DFT results

monoclinic Hf3N2O3 (Cm) by r2SCAN → computed widest gap near the Fermi level 3.634 eV, computed gap between filled and empty levels 3.634 eV
tetragonal Ti2PtNiGe2 (P-4m2) by HSE06 → computed widest gap near the Fermi level 0.609 eV, computed gap between filled and empty levels 0.609 eV
monoclinic YSeF (P2_1/m) by HSE06 → computed widest gap near the Fermi level 3.056 eV, computed gap between filled and empty levels 3.056 eV
monoclinic Ga7P3As3Sb (Cm) by HSE06 → computed widest gap near the Fermi level 0.584 eV, computed gap between filled and empty levels 0.584 eV